Calculated properties

[CCSD(T)//ωB97X-D3(BJ)] CH⁺ formation from an isolated C2H2 molecule (e⁻ + C2H2 → CH + CH⁺ + 2e⁻), parent molecule: acetylene: thermodynamic threshold (T = 0 K) = 20.36 eV
[PBEsol ΔSCF on r2SCAN+rVV10 geometries] bare CoSi2(111) slab whose topmost trilayer is Si–Co–Si, F atom (bonded to C; F-C 1.34 Å; one of 2 alike) of intact adsorbed hexafluorobutadiene, coverage 0.91 per nm² (remark: its lab check passed, but had no case like this; at best metastable, as a reacted form is lower): E_B(F 1s) (E_F = 0, calibrated to one experimental line) = 686.49 eV
[scalar-relativistic r2SCAN] an isolated pair of neutral B and V atoms, lowest electronic state found, classical scattering by the repulsive part of the potential, V striking B at rest, by laboratory energy (remark: not checked against measurements): nuclear stopping cross section per target atom at a projectile energy of 571 eV = 297 eV Å², nuclear stopping cross section per target atom at a projectile energy of 1714 eV = 499 eV Å², nuclear stopping cross section per target atom at a projectile energy of 5712 eV = 697 eV Å², nuclear stopping cross section per target atom at a projectile energy of 17137 eV = 821 eV Å²
[ωB97M-V//ωB97X-D3(BJ)] intermediate of the gas-phase ligand exchange CoCp2 + AlCl3 → CoCpCl + AlCpCl2, doublet, with both the old and the new bonds (remark: not checked against measurements): enthalpy relative to the separated reactants at 298 K = -49.3 kJ mol⁻¹
[r2SCAN+rVV10] perovskite CaTiO3, (001) film at +3% biaxial strain, space group Pmn21 (remark: not checked against measurements): effective coordination number (ECoN) of Ti = 5.3, largest deviation of Ti from its ideal lattice site = 0.18 Å, largest deviation of O from its ideal lattice site = 0.45 Å
[PBEsol + harmonic transition-state theory on rescaled r2SCAN geometries and vibrations] Hf (space group P6_3/mmc), interstitial nitrogen diffusion, in the slowest direction, nearly isotropic (remark: the same calculation in r2SCAN missed its lab check on diffusivities): log₁₀ D (D in m²/s) at 100 °C = -43.6, log₁₀ D (D in m²/s) at 400 °C = -26.9, log₁₀ D (D in m²/s) at 800 °C = -19.1, Arrhenius activation energy E_a of diffusion at 400 °C = 2.78 eV, log₁₀[D₀/(m² s⁻¹)] at 400 °C = -6.1
[LAK on r2SCAN geometries] amorphous indium gallium zinc oxide with an atomic ratio of In:Ga:Zn = 1:1:4, Ga atom (bonded to 4 O; 3.08 Å from the defect) at an O vacancy (charge +2; the missing O was bonded to 1 Ga and 3 Zn; nearest metals Zn at 2.2 Å, Zn at 2.4 Å, Ga at 2.4 Å, Zn at 2.6 Å and Ga at 3.1 Å) (remark: such values missed their lab check; a learned potential made the glass): gallium-71 quadrupolar coupling C_Q = 31.5 MHz
[transition-state theory on HSE06-D3(BJ)//r2SCAN+rVV10] clean Si(001)-2×1, with its top layer of Ge, reaction Si (adatom) + Ge (top layer) → Si (top layer) + Ge (adatom) (an adatom's exchange into the top layer), 2.36 nm² cell (remark: not checked against measurements): log10 k (k in s⁻¹) at 400 °C = 7.0, log10 k (k in s⁻¹) at 600 °C = 8.4, log10 k (k in s⁻¹) at 800 °C = 9.3, log10 k (k in s⁻¹) at 1000 °C = 9.9